DFT results

When an O atom (bonded to 1 In and 3 Zn; 3.88 Å from the defect) at two interstitial H from a split H2 (charge 0; as one H on metal and a hydroxyl; the metals nearest to either H are Zn at 1.6 Å, Zn at 2.4 Å, Zn at 2.4 Å, Zn at 2.5 Å and In at 2.6 Å) in a-In-Zn-O (cation ratio In:Zn = 1:2) is calculated with HSE06 on r²SCAN geometries (remark: such values missed their lab check; a learned potential made the glass), the ¹⁷O C_Q is -3.10 MHz.
We ran r²SCAN+rVV10 on the reaction Si-H + HCl → Si-Cl + H2 of one molecule with one Si-H bond in hydrogenated amorphous silicon carbonitride (SiCN:H) with 21% H (modelled as Si46N32C26H28) (at one 1.5 Å bond picked as typical, with the attacked Si bonded to H at 1.50, C at 1.78, C at 1.82 and C at 1.97 Å, and the leaving H to 1 Si) (remark: this method missed its lab check on reaction energies; the glass is a bond-switching model; this glass's gap and easiest reactions may be those of defects) and found that its ΔE_r (free gas + empty glass → reacted glass + free gaseous byproduct, < 0 if favorable) is -1.02 eV.
We ran r²SCAN+rVV10//rev-vdW-DF2 on the Cl-transfer step Al(CH3CH(CH2)CH3)3* + CuCl* → Al(CH3CH(CH2)CH3)3Cl* + Cu* on Al/Cu-terminated η2-CuAl(001) (b < c < a axis setting) (remark: this method puts whole depositions too far uphill; a pose with a barely broken bond is lower) and found that its ΔE_rxn (species adsorbed separately) is 0.49 eV.
When a Ga atom (neighbours O at 1.86, 1.86, 1.89 and 2.19 Å; H at 1.74 Å; nearest metal Zn at 3.03 Å; 1.74 Å from the defect) at an O vacancy holding one H (charge 0; as H on metal; the missing O was bonded to 2 In and 1 Zn; nearest metals In at 2.0 Å, In at 2.0 Å, Zn at 2.2 Å, Ga at 2.9 Å and Ga at 3.0 Å) in InGaZnO4 (amorphous) is calculated with r2SCAN (remark: not checked against measurements; a learned potential made the glass; it may ionize in a larger cell; this method's Ga and In couplings were 30 to 70% too small in two measured radicals; the isotropic part lacks core polarization; this form is never the stable one in HSE06), the A_iso(⁶⁹Ga) is 66.2 MHz, the smallest-magnitude ⁶⁹Ga A-tensor principal value is 58.0 MHz, the principal ⁶⁹Ga HFCC (middle in magnitude) is 58.4 MHz and the principal ⁶⁹Ga HFCC (largest in magnitude) is 82.3 MHz.
When a W substitutional on Ga in ZB GaAs (charge +1, spin 1, about Td symmetry, nucleus: Ga with 4 As at 2.45 to 2.46 Å, 8.01 Å from the atom with the most spin, mean of 12 alike) is calculated with DD-PBE0 on HSE06 geometries, the spin-up minus spin-down electron count in the atom's Voronoi cell is 0.002 electrons.
When Be on Si's site next to S on C's site in 4H-SiC (P63mc) (4H polytype, charge +1, spin 1/2, on the hexagonal site of Si and the quasi-cubic site of C, about C1 symmetry, nucleus: C with 4 Si at 1.88 to 1.90 Å, 2.97 Å from the atom with the most spin) is calculated with PBEsol on HSE06 geometries, the isotropic HFCC for ¹³C is 6.55 MHz, the anisotropic ¹³C HFC A_aniso (A∥ = A_iso + 2A_aniso) is 6.40 MHz and the spin-up minus spin-down electron count in the atom's Voronoi cell is 0.059 electrons.
We ran ωB97M-V without VV10//ωB97X-D3(BJ) on gaseous CrO2(NMe2)2 (name: bis(dimethylamido)dioxochromium) (remark: not checked against measurements) and found that its mean electronic polarisability at zero frequency is 17.4 Å³.
We ran r²SCAN+rVV10 on a shorted capacitor of polar (Pca21) Hf0.5Zr0.5O2 (001) between V(110) electrodes (8 cation planes thick, ordered alloy, bcc V strained to fit the film, abrupt single-domain model, polarization counted from cubic fluorite, polarized from bottom to top, with one O moved from the film's outermost layer into the electrode at the top interface, one per 79 Å², neutral cell, planes counted from the interface that the polarization points away from) (remark: not checked against measurements) and found that its DOS at the Fermi level in cation layer 7 is 0.037 per eV per cation and its DOS at the Fermi level in cation layer 8 is 0.33 per eV per cation.
When a Si substitutional on Ge neighboring a Si substitutional on Ge in argutite (GeO2) (charge state 0) is calculated with r2SCAN (remark: such values missed their lab check), the initial-state O 1s core-level binding energy shift relative to the pristine crystal for an atom 3.4 Å from the defect center is -0.10 eV, the initial-state O 1s core-level binding energy shift relative to the pristine crystal for an atom 3.5 Å from the defect center is -0.14 eV, the initial-state Ge 2p core-level binding energy shift relative to the pristine crystal for an atom 3.9 Å from the defect center is 0.06 eV and the initial-state Ge 2p core-level binding energy shift relative to the pristine crystal for an atom 4.7 Å from the defect center is 0.09 eV.
When CH3CH2CHC on Si-terminated HfSi(210) (b < c < a setting) is calculated with rev-vdW-DF2 (remark: this method missed its lab check), the formation energy referenced to gas-phase CH4 and H2 is 3.09 eV.
We ran r²SCAN+rVV10 on the reaction W-O + HF → W-F + H-O of one molecule with one W-O bond in amorphous phase of WO3 (after reaction at a typical 1.93 Å bond between the W under attack (6 O neighbors) and the leaving O (2 W neighbors, bond angle 109°)) (remark: a learned potential made the glass; its cells are open ones, with large voids; the attacked bond doesn't fully break) and found that its W···O separation of the attacked centre and the leaving atom is 2.17 Å, its interatomic distance from the attacked W center to the F of the reacting molecule is 1.89 Å, its F(molecule)–H(transferred) distance is 2.15 Å and its distance d(O–H) between the leaving and transferred atoms is 0.98 Å.
When a Sc substitutional on Zr in m-ZrO2 (charge +1, spin 1, about C1 symmetry, nucleus: O with 1 Sc at 2.19 Å and 2 Zr at 2.19 to 2.30 Å, 2.73 Å from the atom with the most spin) is calculated with r²SCAN on HSE06 geometries (remark: a lower, rearranged state exists; in a test radical the isotropic part was over 25% off the all-electron value), the isotropic part of the ¹⁷O hyperfine tensor is -46.2 MHz and the A_dip(¹⁷O) (A∥ = A_iso + 2A_dip) is -50.1 MHz.
When the gas-phase dissociative ionization e⁻ + AsMe2(OiPr) → AsMe2 + OiPr⁺ (rearranged) + 2 e⁻ is calculated with r²SCAN-D4//ωB97X-D3(BJ) (remark: not checked against measurements), the 0 K thermochemical limit for the reaction is 8.60 eV.
When an extra Ti atom in amorphous HfSiO4 (charge 0, mean over cells' lowest sites) is calculated with PBEsol on r²SCAN geometries (remark: not checked against measurements; a learned potential made the glass), the insertion energy relative to bulk Ti is 1.22 eV and the solution energy relative to a free Ti atom is -4.60 eV.
We ran r²SCAN+rVV10 on a single Cu adatom on Al(111) with 0.25 ML In substituted into the top layer (remark: not checked against measurements; the adatom is metastable, as it's lower once it enters or rearranges the surface; the added element's arrangement is assumed) and found that its activation energy for adatom exchange with a surface atom is 0.392 eV.
When Si2H6 on (010)-oriented NiSi with a mixed Ni/Si terminating layer (crystal axes chosen so that b < a < c) is calculated with rev-vdW-DF2 (remark: an adsorbate has partly split), the d_Si–Si of the adsorbed species is 2.80 Å.